| Compound | Case | Theory | Remark | Projectile force F$_{proj}$ [eV/Å] | Distance from the impinging particle to its closest chlorine neighbor [angstrom] | Height of the topmost host atom minus that of the projectile [angstrom] | Projectile KE [eV] |
|---|---|---|---|---|---|---|---|
| Si(111), with one H on each top Si atom, after 7.8 exchanges per nm² of H for Cl | one impact of a neutral 25 eV Ar atom, incident along the normal, on a line that passes 1.72 Å from Cl 2.1 Å above the top and 1.72 Å from Si at the top, slab at 0 K, at the moment of the greatest force on the projectile | r2SCAN molecular dynamics | one trajectory, not a mean | 10.7 | 2.04 | -2.87 | 18.63 |